## freestanding ZrO2 membrane with (111) faces and 5 cation layers, derived from the cubic Fm-3m polymorph, 2 H2O adsorbed on each surface per 45 Å² cell
r2SCAN+rVV10 results
remark: not checked against measurements; the film left that phase as it relaxed, and what it became depends on the search; sensitive to the arrangement of H
mean cation Bader charge in cation layer 1 (counted from the face with the higher vacuum level): 2.67 e
mean cation Bader charge in cation layer 2 (counted from the face with the higher vacuum level): 2.68 e
mean cation Bader charge in cation layer 3 (counted from the face with the higher vacuum level): 2.69 e
mean cation Bader charge in cation layer 4 (counted from the face with the higher vacuum level): 2.69 e
mean cation Bader charge in cation layer 5 (counted from the face with the higher vacuum level): 2.67 e

## a free-standing (011) film of 8 cation layers cut from polar orthorhombic (Pca21) HfO2, polar axis c, with 4 H2O taken up on each face per 37 Å² cell
r2SCAN+rVV10 results
remark: not checked against measurements
mean cation Bader charge in cation layer 1 (counted from the polarization's positive face): 2.66 e
mean cation Bader charge in cation layer 2 (counted from the polarization's positive face): 2.66 e
mean cation Bader charge in cation layer 3 (counted from the polarization's positive face): 2.66 e
mean cation Bader charge in cation layer 4 (counted from the polarization's positive face): 2.66 e
mean cation Bader charge in cation layer 5 (counted from the polarization's positive face): 2.66 e
mean cation Bader charge in cation layer 6 (counted from the polarization's positive face): 2.66 e

## vacuum-separated Hf0.5Zr0.5O2 (001) slab containing 8 cation planes and constructed from the non-centrosymmetric orthorhombic structure (space group Pca2_1), adsorbed OH⁻/H⁺ pairs at 1 per 26 Å² (anion on the positive face, cation on the negative), alternately stacked Hf and Zr planes, polar direction parallel to c
r2SCAN+rVV10 results
remark: not checked against measurements
mean cation Bader charge in cation layer 1 (counted from the polarization's positive face): 2.63 e
mean cation Bader charge in cation layer 2 (counted from the polarization's positive face): 2.67 e
mean cation Bader charge in cation layer 3 (counted from the polarization's positive face): 2.67 e
mean cation Bader charge in cation layer 4 (counted from the polarization's positive face): 2.67 e
mean cation Bader charge in cation layer 5 (counted from the polarization's positive face): 2.67 e
mean cation Bader charge in cation layer 6 (counted from the polarization's positive face): 2.67 e